First-principles data

- orthorhombic Sc2Ni2Si(100) slab in Immm, 7.8 Å film: DFT-LDA electronic density of states near the Fermi level (within about 0.2 eV) 0.825 states/eV per atom
- Ru3Pt2Ni in Cm: DFT (PBEsol) smallest interatomic separation 2.604 Å
- tetragonal Ta4CoP in I422, neutral point defect V_P, 24-atom cell: HSE06 hybrid DFT electronic density of states near the Fermi level (within about 0.4 eV) 0.622 states/eV per atom
- tetragonal Al2SiS in I-42d: TM calculated maximum gap around the Fermi energy 1.173 eV, calculated HOMO-LUMO gap 1.173 eV
- trigonal NaBa2Ta3O9 in P-3m1, neutral point defect Ta_i, 30-atom cell: TASK electronic density of states near the Fermi level (within about 0.4 eV) 0.208 states/eV per atom
- tetragonal Pd6CuBi in P4/mmm, point defect Pb_Bi, 1 in 4: r2SCAN meta-GGA electronic density of states near the Fermi level (within about 0.4 eV) 0.860 states/eV per atom
- TiMoC in R3m, (11-20) surface, 4.5 Å film: r2SCAN meta-GGA workfunction 3.53 eV
- orthorhombic Ni4Cu3Al in Pmm2, point defect Sn_Al, 1 in 4: r2SCAN+rVV10+SOC (remark: doubtful: it includes the strain energy of another functional's geometry) ΔE_sub 1.75 eV
- AgNi5Se8 in I-4m2: DFT (PBEsol) electronic density of states near the Fermi level (within about 0.4 eV) 0.633 states/eV per atom
- Nb2MoO8 in P1, Zr substituting for Nb (site 2 of 2), 1 in 6: HSE06 hybrid DFT (remark: doubtful: it includes the strain energy of another functional's geometry) ΔE_sub 1.20 eV
- orthorhombic ZnV2O6(110) slab in Amm2, 5.6 Å film: OFR2 VBM depth below vacuum 7.42 eV
- Al6AsP5 in Cm: DFT (PBEsol) formation energy per atom -0.55 eV atom⁻¹
- tetragonal BaRhAl6 in P4/mmm: SCAN+rVV10 electronic density of states near the Fermi level (within about 0.4 eV) 0.362 states/eV per atom
- orthorhombic Bi2OS2 in Cmc21, point defect Sb_Bi (3-fold site), 1 in 12: HSE06 hybrid DFT (remark: doubtful: it includes the strain energy of another functional's geometry) ΔE_sub 0.16 eV
- ZnB2C8N8 in P-3m1, sheet, 2 layers: rev-vdW-DF2 calculated band gap 4.75 eV
- Bi2InS4Cl in C2/m, Pb substituting for Bi, 1 in 6: AM05 (remark: doubtful: the moment doesn't fit the electron count, so bands are partly filled on this k-mesh) net spin magnetisation per cell 0.824 Bohr magnetons, maximum local spin moment 0.111 Bohr magnetons
- trigonal Ga4NP2As in P3m1: HSE06 hybrid DFT electronic density of states near the Fermi level (within about 0.2 eV) 0.036 states/eV per atom
- rhombohedral Ba6Pt2PdAu in R3, neutral point defect Pd_i, 30-atom cell, from the pure elements: MACE-MPA-0 (machine-learned potential) energy of formation -0.54 eV
- monoclinic HgZn3S4 in Pm: HSE06 hybrid DFT length of lattice vector a 6.428 Å, unit cell dimension b 3.904 Å, c 6.807 Å
- orthorhombic YNbIr2Sb2(100) slab in Pmn21, 8.9 Å film: revTPSS (remark: doubtful: the gap is so narrow that the bands may be crossed or inverted) calculated band gap 0.04 eV
- tetragonal CaSnN2 in I-42d, point defect P_N, 1 in 16: rSCAN (remark: doubtful: it includes the strain energy of another functional's geometry) ΔE_sub 0.51 eV
- monoclinic IrNi5 in C2/m, neutral point defect Ir_Ni (site 1 of 3), 36-atom cell: DFT (PBEsol) electronic density of states near the Fermi level (within about 0.4 eV) 1.594 states/eV per atom, spin polarization around the Fermi energy -21.65 %, net spin magnetisation per cell 16.38 Bohr magnetons, maximum local spin moment 0.584 Bohr magnetons
- La3Pt4ZnCd3 in Cm: PET-OMAD-S (machine-learned potential) formation energy per atom -0.78 eV atom⁻¹
- C14 TaV2(10-10) slab, 8.7 Å film: r2SCAN meta-GGA γ_surf 2.97 J/m^2
- Sb4Se3 in C2/m, Cl substituting for Se (site 3 of 3), 1 in 18: r2SCAN+D3(BJ) electronic density of states near the Fermi level (within about 0.4 eV) 0.213 states/eV per atom
- rhombohedral Sc4Ni2ZnGa(10-10) slab in R-3m, 3.9 Å film: DFT (PBEsol) γ_surf 1.53 J/m^2
- monoclinic Li6Ba4TaNbN8 in C2: r2SCAN meta-GGA hole effective mass mh* harmonically averaged over directions 1.822 m_0, alloy formation enthalpy from the C2/c parent compounds Li3Ba2TaN4 and Li3Ba2NbN4 -0.012 meV/atom
- Ti2Se3 in P21/m, (010) surface, 7.0 Å film: GAM (remark: doubtful: it includes the strain energy of another functional's geometry) γ_surf 0.38 J/m^2
- tetragonal SrMgPd5P2 in P4/mmm, neutral point defect Mg_Sr, 36-atom cell: r2SCAN meta-GGA electronic density of states near the Fermi level (within about 0.4 eV) 0.308 states/eV per atom
- monoclinic Rb4In4PoTe3 in Cm: r2SCAN meta-GGA average distance between Po and its 2 nearest neighbours 3.051 Å, average distance between Te and its 2 nearest neighbours 2.985 Å
- TaWO4, (100) surface slab, about 8 Å thick ({001} on the underlying tetragonal axes), with Nb for the outermost Ta: DFT (PBEsol) (remark: doubtful: the cells may differ in a second way, such as a distortion that only some of them made, so their differences needn't come from the stated change) workfunction 3.52 eV
- monoclinic TiSn4S9Se in Cm: r2SCAN+D3(BJ) length of lattice vector a 13.41 Å, unit cell dimension b 3.627 Å, c 14.01 Å, mass per unit volume 4.342 g/cm^3, mean distance to the closest neighbouring atom 2.532 Å, conventional-cell β 92.44 °